Simulation summary

With r²SCAN, we obtain for tetragonal AuIr4Sc5 (P4/mmm) a Fermi-level density of states g(EF) in the presence of SOC of 0.24 per eV per atom. Calculations on tetragonal PtMg2LaGe (I4mm) with r²SCAN yield a Fermi-level density of states g(EF) in the presence of SOC of 0.36 per eV per atom. Calculations on tetragonal Sn2La5N2 (P4/mmm) with r²SCAN+rVV10 yield a Fermi-level density of states g(EF) in the presence of SOC of 0.33 per eV per atom. With r²SCAN+rVV10, we obtain for orthorhombic Bi6In5Ba4 (Cmc21) a Fermi-level density of states g(EF) in the presence of SOC of 0.33 per eV per atom.